BaPtSi3(100) surface in I4mm, 6.6 Å thick film; DFT-PBEsol; density of states within about 0.2 eV of the Fermi energy: 0.527 states/eV per atom
Cr3Al4(100) surface in I4/mmm, 7.5 Å thick film; AM05 (remark: doubtful); density of states within about 0.2 eV of the Fermi energy: 0.713 states/eV per atom; spin polarization ratio near the Fermi energy: -12.94 %; largest on-site spin moment: 3.501 Bohr magnetons
MoCuAl4(101) surface in P4/mmm, 16.9 Å thick film; DFT-PBEsol; density of states within about 0.2 eV of the Fermi energy: 0.599 states/eV per atom
Ag2InSe2S(010) surface in Cc, 12.5 Å thick film; DFT-r2SCAN; density of states within about 0.2 eV of the Fermi energy: 0.648 states/eV per atom
In4PSb3 in R3m; rev-vdW-DF2; density of states within about 0.2 eV of the Fermi energy: 0.053 states/eV per atom
V3Mo in Cmcm, (110) surface, 4.9 Å film; rev-vdW-DF2; density of states within about 0.2 eV of the Fermi energy: 1.074 states/eV per atom
WMo3Ru4 in P-6m2; DFT-PBEsol; density of states within about 0.2 eV of the Fermi energy: 0.882 states/eV per atom; VRH shear modulus G: 132.3 GPa; Young's modulus (Voigt–Reuss–Hill average): 347.2 GPa; c11: 483.4 GPa; c12: 252.8 GPa; c13: 179.7 GPa
TiIrAu, (100)-cut slab, ~13 Å thick, indexed on the ordered crystal's axes, outermost Au replaced by Cu; DFT-r2SCAN; density of states within about 0.2 eV of the Fermi energy: 0.738 states/eV per atom